DFT results

* La2AlSi in Pmc21: HSE calculated band gap 0.00 eV
* tetragonal Co₃PdNi₂ in P4/mmm, (101)-oriented surface, slab thickness = 4.9 Å: r²SCAN density of states within about 0.2 eV of the Fermi level 0.811 states/eV per atom, spin polarisation near the Fermi level -64.91 %, largest spin moment on one atom 2.050 μB
* tetragonal CaPd₁₂Sn₃ in P4/mmm: r2SCAN+SOC formation energy -0.50 eV per atom
* hexagonal Ti₂Cu₃Al in P6₃/mmc, Al_Ti×, 36-atom cell, μi = μi(pure element): r2SCAN+D3(BJ)-ATM formation energy 0.11 eV